With DFT-r2SCAN, we obtain for cubic CMn3Tl (Pm-3m) a magnetic moment of 0.00 Bohr magnetons per atom. Calculations on Al2O3: α-Al2O3 with 1 N added and 3 O removed, in charge state +1, structure 20fed7 with DFT-r2SCAN yield an energy change from the start of -0.31 eV.